First-principles data

When Hg2CdZnS4 (I-42m) is calculated with HSE06, the magnetic moment is 0.00 μB/atom.
We ran r²SCAN+U+rVV10 on In2MoO6 (P42/mnm, #136) and found that its magnetic moment is 0.00 μB/atom.
We ran r2SCAN on Gd4N2Se3 (C2/m, #12) and found that its magnetic moment is 0.00 μB/atom.
When AuAsN2 (I-42d, #122) is calculated with r2SCAN, the magnetic moment is 0.00 μB/atom.
We ran r²SCAN+rVV10 on ErAgSn2 (P4/mmm) (remark: 4f moments left out) and found that its magnetic moment is 0.00 μB/atom.
When ZnRu2O6 (P42/mnm, #136) is calculated with r2SCAN, the magnetic moment is 0.00 μB/atom.
When delafossite LaCuO2 is calculated with r²SCAN+rVV10, the magnetic moment is 0.00 μB/atom.
We ran r²SCAN+D4 on Ga2Se3 (P21/m, #11) and found that its magnetic moment is 0.00 μB/atom.
We ran r2SCAN on Ca2LaAu3 (Cmmm) and found that its magnetic moment is 0.00 μB/atom.
When VAgAl (P4/nmm) is calculated with PBEsol, the magnetic moment is 0.00 μB/atom.
We ran r2SCAN on Ag2MgGeTe4 (I-42m) and found that its magnetic moment is 0.00 μB/atom.
When Tm7Ta8AuC16 (P-1) is calculated with r2SCAN (remark: 4f moments left out), the magnetic moment is 0.00 μB/atom.